formula	space group	method	result
Mg2Cu2Al3	#12	r²SCAN	interband ε2 (0.5 eV) 42; interband ε2 (0.75 eV) 45; interband ε2 (1 eV) 38; interband ε2 (1.25 eV) 29; interband ε2 (1.5 eV) 29; interband ε2 (2 eV) 28
Ca3Ni2Zn7	#166	r²SCAN	interband ε2 (0.5 eV) 134; interband ε2 (0.75 eV) 63; interband ε2 (1 eV) 34; interband ε2 (1.25 eV) 28; interband ε2 (1.5 eV) 22; interband ε2 (2 eV) 14
NbVRu	#129	r²SCAN	interband ε2 (0.5 eV) 95; interband ε2 (0.75 eV) 58; interband ε2 (1 eV) 49; interband ε2 (1.25 eV) 39; interband ε2 (1.5 eV) 32; interband ε2 (2 eV) 31
Y2NiPt	#11	r²SCAN	interband ε2 (3 eV) 12; interband ε2 (5 eV) 6.7
CaBe2Ge2-type PrNi2As2	-	r²SCAN	interband ε2 (0.5 eV) 58; interband ε2 (0.75 eV) 49; interband ε2 (1 eV) 31; interband ε2 (1.25 eV) 21; interband ε2 (1.5 eV) 16; interband ε2 (2 eV) 17
Ca6ScS8	#225	r²SCAN	interband ε2 (3 eV) 0.05; interband ε2 (5 eV) 3.5
La4Ir2S	#12	r²SCAN	interband ε2 (3 eV) 14; interband ε2 (5 eV) 7.8
Zn2In	#194	r²SCAN	interband ε2 (0.5 eV) 221; interband ε2 (0.75 eV) 126; interband ε2 (1 eV) 97; interband ε2 (1.25 eV) 57; interband ε2 (1.5 eV) 36; interband ε2 (2 eV) 20